Computed values

formula  system  functional  remark  result
SiH3(NiPr2) on hydroxylated bixbyite In2O3(111) with 3.4 bridging OH per nm²  undissociated, 0.56 molecules/nm²  HSE06-D3//r2SCAN+rVV10  not checked against measurements; at best metastable, as a reacted form is lower in r2SCAN+rVV10; a bond of the surface opens  E_slab+ads − E_slab − E_ads,free -1.26 eV
CO2/Si(111):Cl, with each top-layer Si bonded to a single Cl  undissociated, 0.87 molecules/nm²  ωB97M-V//r2SCAN+rVV10  not checked against measurements  E_slab+ads − E_slab − E_ads,free -0.14 eV
adsorbed CH3CH2I on Mo(110) (cyclopentadienyl precoverage 2.3 nm⁻²)  1.75 nm² of surface per periodic cell  r2SCAN+rVV10//rev-vdW-DF2  the same calculation in rev-vdW-DF2 missed its lab check on clean surfaces  chemisorption or physisorption energy (negative if bound) -1.43 eV
CH3CH2CHCH2 adsorbed on Ir(100)  -  r2SCAN+rVV10//rev-vdW-DF2  the same calculation in rev-vdW-DF2 missed its lab check  chemisorption or physisorption energy (negative if bound) -2.07 eV; formation energy ΔE_f with respect to gaseous CH4 and H2 1.83 eV
RuOF4 adsorbed on Ru(0001) with an F precoverage of 11.8 nm⁻²  1.02 nm² of surface per periodic cell  optB88-vdW//rev-vdW-DF2  the same calculation in rev-vdW-DF2 missed its lab check on clean surfaces  chemisorption or physisorption energy (negative if bound) -0.37 eV
Rh(Me-amd)(CO)2 adsorbed on Rh(111) precovered with 10.2 O per nm²  1.57 nm² cell, Me-amd: N,N'-dimethylacetamidinate  RPBE//rev-vdW-DF2  the same calculation in rev-vdW-DF2 missed its lab check on clean surfaces  chemisorption or physisorption energy (negative if bound) 1.14 eV
Co(iPr-amd)2 adsorbed on Si-terminated CoSi2(111) precovered with 6.1 H per nm²  1.49 nm² cell, iPr-amd: N,N'-diisopropylacetamidinate  RPBE//rev-vdW-DF2  the same calculation in rev-vdW-DF2 missed its lab check on clean surfaces; may be bound too weakly, as this method favours another spin  chemisorption or physisorption energy (negative if bound) 1.62 eV; change in E_ads with respect to the pristine surface (positive = less strongly bound) 0.75 eV
atomic I on RuSi(110) (CsCl structure, Ru/Si termination) precovered with 12.3 F nm⁻²  0.97 nm² of surface per periodic cell  RPBE//rev-vdW-DF2  the same calculation in rev-vdW-DF2 missed its lab check on clean surfaces; the surface itself rearranges; the layer rearranges into a lower form than its reference; the layer has a lower arrangement that the search missed; may include a further rebuilding of the surface  chemisorption or physisorption energy (negative if bound) -1.51 eV; change in E_ads with respect to the pristine surface (positive = less strongly bound) 0.60 eV